First-principles data

When InMe3 adsorbed on α-cristobalite SiO2(101) with 4.9 Si-CH3 per nm² (coverage 0.61 per nm², intact) is calculated with HSE06-D3//r2SCAN+rVV10 (remark: not checked against measurements), the adsorption energy, defined as E(adsorbate/surface) − E(surface) − E(free adsorbate) is -0.56 eV.

When an O atom (bonded to 3 In at 2.06 to 2.13 Å) in amorphous-phase InGaZnO₄ (defect-free, quenched sample 4) is calculated with r2SCAN with semicore states (remark: such values missed their lab check; a learned potential made the glass), the nuclear quadrupole coupling constant C_Q of ¹⁷O is 4.75 MHz.